Ca3Ag6Sn4Si2 (C2/m) by DFT-r2SCAN => mean separation ⟨d⟩ between silicon and its 5 closest neighbors 2.558 Å, mean separation ⟨d⟩ between tin and its 5 closest neighbors 2.760 Å